Crystal, System, Theory, Shortest bond from adsorbate C to surface Ir [Å], Longest C-C bond length within the adsorbate [Å], Longest Ir-C bond length within the adsorbate [Å]
Ir(EtCp)(chd) adsorbed on Ir(211) precovered with 7.7 O per nm², "1.82 nm² cell, chd: 1,3-cyclohexadiene", rev-vdW-DF2, 2.26, 1.54, 2.41